Calculated properties

A neutral strontium-site vacancy in Sr2CaLaIr [P4/mmm] (30-atom supercell) was studied in r2SCAN, where its mean outward shift of the defect site's first shell of neighbours equals -1.104 Å and its largest shift of a host atom equals 1.616 Å.
Within PBEsol, the (101) Zn2GeTe4 surface [I-42m] (21.3-Å-thick slab) is found to have an electron affinity of 4.5 eV.
Within SevenNet-0 (machine-learned potential), a neutral oxygen-site vacancy (4-fold site) in Sr2MgRhO6 [I4/m] (30-atom supercell, elemental reference states) (remark: not the ground state) is found to have a formation energy of 0.5 eV.
Ta5Co [C2/m] was studied in MACE-MPA-0 (machine-learned potential) (remark: without LO-TO splitting), where its highest zone-center phonon equals 150 cm-1.
Indium substituting for silicon in BaSr2MgSi2O8 [P-3m1] (1-in-6 replacement) was studied in RS-DDH, where its theoretical gap between filled and empty levels equals 3.572 eV, its net spin moment of the cell equals 1 μB and its largest spin moment on one atom equals 0.562 μB.
MgCdZn2TeSe3 [Pm] was studied in GW (G0W0@r2SCAN), where its theoretical band gap equals 1.5 eV.
Within BEEF-vdW, HfLi2Au2Hg [Cm] is found to have a formation energy of -0.3 eV/atom.
Within PBEsol, a (001)-oriented film of Ni4ZnO5 (film thickness ~7 Å, {110}-oriented with respect to the parent cubic axes, Mn in place of the outermost Ni) is found to have a work function of 3.8 eV.
Within PBEsol, a neutral Ge vacancy (site 1 of 7) in Ge7Si2C3 [Cm] (36-atom cell) is found to have a density of states within about 0.4 eV of the Fermi level of 0.135 states/eV per atom.
the (11-20) La3ZnIn2 surface [P-3m1] (8.1-Å-thick slab) was studied in r2SCAN+SOC, where its work function equals 3.3 eV.
Within r2SCAN, bismuth substituting for selenium in SrLaAsSe [R3m] (1-in-7 replacement) is found to have a largest spin moment on one atom of 0.237 μB.
HfVO4 [C2/m] was studied in r2SCAN+rVV10, where its magnetic moment equals 0.2 μB/atom.
ordered Ta0.375Nb0.625 [Im-3m] was studied in r2SCAN, where its bulk modulus equals 186 GPa.
A neutral tin-on-copper antisite defect in CoCuSn2 [P-6m2] (32-atom supercell) was studied in LDA, where its density of states within about 0.4 eV of the Fermi level equals 0.735 states/eV per atom.
Ta4NbW [P4/mmm] was studied in PBEsol+DMFT, where its largest lasting moment of a d shell in the paramagnet equals 0.145 μB, its largest instantaneous moment of a d shell equals 1.728 μB and its mass enhancement of the quasiparticles equals 1.021.
CoPdAu2In [P3m1] was studied in HSE03, where its density of states within about 0.4 eV of the Fermi level equals 0.390 states/eV per atom and its largest spin moment on one atom equals 2.162 μB.